{"compound": "Ag2GaAlO4", "space_group": "I-4", "method": "MVS", "remark": "doubtful", "direction-averaged hole mass m_h (harmonic mean) [m₀]": 2.728}
{"compound": "Zn3CdO2SeS", "space_group": "P1", "method": "r2SCAN+D3(BJ)-ATM", "direction-averaged hole mass m_h (harmonic mean) [m₀]": 0.424}
{"compound": "Ba2TlRbCl6", "space_group": "#146", "method": "PBEsol", "direction-averaged hole mass m_h (harmonic mean) [m₀]": 6.828, "G_H [GPa]": 5.01, "Young's modulus (Voigt–Reuss–Hill average) [GPa]": 13.74, "elastic stiffness coefficient c11 [GPa]": 29.51, "elastic stiffness coefficient c12 [GPa]": 19.67}
{"compound": "RbAuH2", "space_group": "R-3m", "method": "PBEsol+D3", "remark": "doubtful: it relaxed to a cell whose proportions differ from the given one's by over 8%", "direction-averaged hole mass m_h (harmonic mean) [m₀]": 0.806}